MgO(100) (Fm-3m)/Au(100) (Fm-3m) by r²SCAN+rVV10 (remark: an idealized interface; this method failed its lab check) → inverse interfacial capacitance density at fixed ionic positions -0.9 m²/F, interface contribution to EOT (frozen ions) -0.3 angstrom
CaF2(110) (Fm-3m)/IrO2(100) (P4_2/mnm) by r²SCAN+rVV10 (remark: an idealized interface; this method failed its lab check) → inverse interfacial capacitance density at fixed ionic positions 5.7 m²/F, interface contribution to EOT (frozen ions) 2.0 angstrom
Pbca HfO2(011) on Fm-3m Ag(111) by r²SCAN+rVV10 (remark: an idealized interface; this method failed its lab check) → inverse interfacial capacitance density at fixed ionic positions 1.8 m²/F, interface contribution to EOT (frozen ions) 0.6 angstrom
BeO(10-10) (P6_3mc)/TiN(100) (Fm-3m) by r²SCAN+rVV10 (remark: an idealized interface; this method failed its lab check) → inverse interfacial capacitance density at fixed ionic positions 2.0 m²/F, interface contribution to EOT (frozen ions) 0.7 angstrom